Calculated properties

| Compound | Space group | System | Functional | Remark | Substitution energy [eV] |
|---|---|---|---|---|---|
| hexagonal MoWSe$_{2}$S$_{2}$ | P-6m2, no. 187 | Ta substituting for W (Ta$_\text{W}$), 1/4 substitution | LDA | doubtful: it includes the strain energy of another functional's geometry | -0.88 |
| cubic carbon (C) | Fd-3m, no. 227 | Si at a substitutional site (Si$_\text{C}$), 1/54 substitution | LDA | doubtful: it includes the strain energy of another functional's geometry | 4.22 |
| half-Heusler PtTiGe | F-43m, no. 216 | Al substituting for Ge (Al$_\text{Ge}$), 1/8 substitution | PBE | - | 0.32 |
| AlB2-type NbB2 | P6/mmm | Ti substituting for Nb, under +1.2% of biaxial strain in the (0001) plane, 1 in 8 | rev-vdW-DF2 | doubtful: it includes the strain energy of another functional's geometry | -1.13 |
| rocksalt thorium mononitride | - | Cl substituting for N (Cl$_\text{N}$), 1/16 substitution | PBEsol+SOC | doubtful: it includes the strain energy of another functional's geometry | 1.26 |
| rhombohedral SnGeSeTe | R3m, no. 160 | S substituting for Te (S$_\text{Te}$), 1/7 substitution | PBEsol | doubtful | -0.21 |
| monoclinic magnesium zinc oxide Mg$_{2}$Zn$_{3}$O$_{5}$ | Cm, no. 8 | Fe substituting for Zn (Fe$_\text{Zn}$) (site 2 of 3), 1/9 substitution | PBE | - | 1.36 |
| trigonal W$_{2}$SSe$_{3}$ | P3m1, no. 156 | vanadium substituting for W (next to 3 S and 3 Se), 1/8 substitution | r2SCAN+D3(BJ) | - | -0.40 |
| HfSSe | P3m1 | P substituting for S, under +1.5% of biaxial strain in the (0001) plane, 1 in 9 | LDA | - | 2.38 |
| Sn2S3Se | Imm2 | As substituting for Se, 1 in 4 | r²SCAN | - | 1.73 |
| tetragonal gold silver antimonide AuAgSb | P4/nmm, no. 129 | Ni substituting for Ag (Ni$_\text{Ag}$), 1/8 substitution | LDA | doubtful: it includes the strain energy of another functional's geometry | 0.31 |
| tetragonal Zr$_{2}$As$_{3}$Se | P4mm, no. 99 | Br substituting for Se (Br$_\text{Se}$), 1/4 substitution | r²SCAN | - | 0.87 |
| monoclinic indium gallium antimonide InGaSb$_{2}$ | Cm, no. 8 | Pb substituting for Ga (Pb$_\text{Ga}$) (6-fold site), 1/8 substitution | r2SCAN+rVV10 | doubtful: it includes the strain energy of another functional's geometry | 0.01 |
| Nb$_{2}$SC MAX phase | - | B substituting for C (B$_\text{C}$), 1/8 substitution | PBEsol | - | -0.26 |
| rock-salt ZrN | Fm-3m | P substituting for N, 1 in 16 | PBE | doubtful: it includes the strain energy of another functional's geometry | 2.95 |
| NaIO2F2 | Cmcm | Cd substituting for Na, 1 in 4 | LDA | doubtful: it includes the strain energy of another functional's geometry | 2.37 |